PbBi3 (P-3m1, #164) by r2SCAN+rVV10 => E_form 0.01 eV per atom
LiCu3H4 (I-42m, #121) by hybrid DFT (HSE06) => calculated energy band gap 1.33 eV
Cu13Al2SnS16 (Pmm2, #25) by DFT (r2SCAN) => atomic volume 18.1 Å³/atom
ScMg3P3 (R3m, #160) by hybrid DFT (HSE06) => E_form -0.88 eV per atom
Ca2AgTaO6 (P2_1/m, #11) by hybrid DFT (HSE06) => calculated energy band gap 1.67 eV
pyrite-type SnO2 (Pa-3) by a thermal average over PBEsol's bands (fitted to HSE06's) => hole conductivity effective mass (HSE06 bands) 2.476 m_0
ZnWMoN4 (R3m, #160) by DFT (r2SCAN) => bulk modulus B 307 GPa
NbVO2 (R-3m, #166) by r2SCAN, with independent particles => extinction coefficient k of the film at 193 nm 1.51, refractive index n of the film at 193 nm 1.62, thickness giving an optical density (OD) of 3 at a wavelength of 193 nm 71 nm